amorphous InZnO_x (In/Zn = 1/2), In atom (bonded to 5 O at 2.05 to 2.23 Å), defect-free, quenched sample 1 / HSE06 on r2SCAN geometries (remark: such values missed their lab check, which had only other elements; a learned potential made the glass) / quadrupole coupling C_Q of ¹¹⁵In: 125 MHz
gas-phase reaction TaEt4 → TaEt3 + Et / a collision-limit estimate on CCSD(T)//PBE0-D3(BJ) (remark: not checked against measurements; a ground state's spin is unsure) / log10 of an upper bound on the high-pressure rate constant in s⁻¹ (200 °C): -10.2 / log10 of an upper bound on the high-pressure rate constant in s⁻¹ (300 °C): -5.0 / log10 of an upper bound on the high-pressure rate constant in s⁻¹ (400 °C): -1.4
Bi2 Pb2 Te5 (No. 164), r2SCAN structure / r2SCAN + Boltzmann transport with a constant mean free path (remark: not checked against measurements; without dispersion, so weakly bound layers or chains may lie too far apart; its Fermi surface is small, so slight doping could change this greatly; it has a gap, or nearly one, in some functional, so may be no metal) / transverse orbital magnetoresistance Δρ/ρ (averaged over three axes, with field times mean free path at 100 T nm): 19 % / transverse orbital magnetoresistance Δρ/ρ (averaged over three axes, with field times mean free path at 1000 T nm): 410 % / longitudinal orbital magnetoresistance Δρ/ρ (averaged over three axes, with field times mean free path at 100 T nm): 13 % / longitudinal orbital magnetoresistance Δρ/ρ (averaged over three axes, with field times mean free path at 1000 T nm): 120 %
clean Ru(0001), reaction MoO2Cl2 → MoO2Cl* + Cl* at a full inhibitor layer of butylphosphonic acid (bound by BuPO3H2 → PC4H10O3* + ½ H2; 5.7 per nm²), 1.57 nm² cell / r2SCAN+rVV10 (remark: not checked against measurements; an inhibitor lifts off the surface, over an unknown barrier; includes a rearrangement of the surface; the adsorbed precursor is ionized, so this holds only at about one per cell; the inhibitors move aside, over an unknown barrier; the reference layer relaxed to a lower form; the top may be a constrained point on the way into the layer) / activation barrier (from the adsorbed state): 0.44 eV
gas-phase reaction ZnCl(acac) → Zn(acac) + Cl, acac: acetylacetonato / a collision-limit estimate on ωB97M(2)//PBE0-D3(BJ) (remark: not checked against measurements) / log10 of an upper bound on the high-pressure rate constant in s⁻¹ (200 °C): -32.1 / log10 of an upper bound on the high-pressure rate constant in s⁻¹ (300 °C): -23.5 / log10 of an upper bound on the high-pressure rate constant in s⁻¹ (400 °C): -17.5
the gas-phase dissociation GaH3 → GaH2 + H / r2SCAN-D4//ωB97X-D3(BJ) (remark: not checked against measurements) / bond dissociation energy at 0 K: 3.31 eV
entrance-channel complex of the gas-phase WOF4 + N2H4 → WO(NH2NH)F3 + HF protolysis, singlet / ωB97M-V//ωB97X-D3(BJ) (remark: not checked against measurements) / enthalpy at 298 K relative to the separated reactants: -110.3 kJ/mol
gas-phase dissociative ionization e⁻ + AlH(OSiMe3) → Al(OSiMe3)⁺ + H + 2 e⁻ / ωB97M-V//ωB97X-D3(BJ) (remark: not checked against measurements) / thermochemical threshold energy at 0 K: 9.93 eV
bare Ir(111), Cl atom (in Cl2Si; bonded to Si, and to Ir of the surface) of reacted SiH2Cl2 (split into Cl2Si (on Ir) and 2 × H (on Ir)), coverage 0.98 per nm² / RPBE ΔSCF on r2SCAN+rVV10 geometries (remark: not checked against measurements; other products may be lower) / core-level Cl 2p3/2 binding-energy shift (relative to Cl bonded to Si in gaseous SiH2Cl2, after adding the adsorbate-free surface's work function): -2.18 eV
InGaZnO4 (amorphous), O atom (bonded to 1 In and 2 Ga; 3.01 Å from the defect) at an O vacancy (charge 0; the missing O was bonded to 3 In and 1 Ga; nearest metals In at 1.5 Å, In at 2.1 Å, Ga at 2.5 Å, In at 2.8 Å and Ga at 3.5 Å) / r2SCAN (remark: such values missed their lab check; a learned potential made the glass) / quadrupole coupling C_Q of ¹⁷O: 5.08 MHz / field-gradient asymmetry η: 0.75
the aqueous cleavage of the Si-O bond of Si(OSiH3)(OH)2-OSiH3 (a cluster model of SiO2) by water (helped by acetic acid), 3 further explicit waters, etchant at 1 mol/L, associative path / ωB97M-V/SMD//B3LYP-D4 (remark: this method missed its lab check) / electronic energy of the third intermediate relative to the separated reactants (adduct): 2.0 kJ/mol / electronic energy of the fourth transition state relative to the separated reactants (Si-O breaks): 8.1 kJ/mol / electronic energy of the product complex relative to the separated reactants: -35.4 kJ/mol
the Σ51 (551)[1-10] symmetric tilt grain boundary in rock-salt HfN / PBEsol + Landauer transport (remark: the same calculation in r2SCAN missed its lab check on pure metals' clean boundaries; a lower structure may exist) / specific resistance: 0.826 fΩ m² / mean electron reflection probability: 49.0 % / Landauer conductance per area: 0.5930 ×10¹⁵ S/m²
dried a-SiO2 with strained, exposed Si sites and 1.4 free OH/nm², methylsilane adsorbed, 1.45 nm² cell, gas at 10 Pa / transition-state theory on ωB97M-V//r2SCAN+rVV10 (remark: not checked against measurements; one patch of a glass that a learned potential made; the slab has a lower form) / log10 of the equilibrium fractional coverage by the intact molecule, ignoring reactions (250 °C): -7.2
clean Mo(110), Cl atom (bonded to Si, and to Mo of the surface; one of 3 alike) of intact adsorbed SiCl4, coverage 0.89 per nm² / r2SCAN ΔSCF on r2SCAN+rVV10 geometries (remark: not checked against measurements; at best metastable, as a reacted form is lower) / core-level Cl 2p3/2 binding-energy shift (relative to Cl bonded to Si in gaseous SiCl4, after adding the adsorbate-free surface's work function): -1.20 eV / initial-state part of the Cl 2p3/2 shift (relative to Cl bonded to Si in gaseous SiCl4, after adding the adsorbate-free surface's work function): 1.61 eV / final-state (screening) part of the Cl 2p3/2 shift (relative to Cl bonded to Si in gaseous SiCl4, after adding the adsorbate-free surface's work function): -2.81 eV
the gas-phase reaction Te(OEt)2 + NH3 → Te(NH2)(OEt) + EtOH / transition-state theory on r2SCAN-D4//PBE0-D3(BJ) (remark: not checked against measurements; the barrier from the reactants' complex may be much higher) / log10 of the rate per molecule in s⁻¹ under 100 Pa of the co-reactant (200 °C): -4.4 / log10 of the rate per molecule in s⁻¹ under 100 Pa of the co-reactant (300 °C): -3.2 / log10 of the rate per molecule in s⁻¹ under 100 Pa of the co-reactant (400 °C): -2.3
aqueous cleavage of the Si-O bond of Si(CH3)(OH)2-OSiH3 (a cluster model of a low-k organosilicate) by water (helped by F⁻), 3 further explicit waters, etchant at 1 mol/L, associative path / ωB97M-V/SMD//B3LYP-D4 (remark: this method missed its lab check; the change with temperature is unreliable; a lower path may exist) / Gibbs energy barrier at 80 °C (largest rise from the reactants or any minimum reached first): 113.0 kJ/mol / log10 of the Eyring rate per bond in s⁻¹ (80 °C, 1 mol/L of etchant): -3.8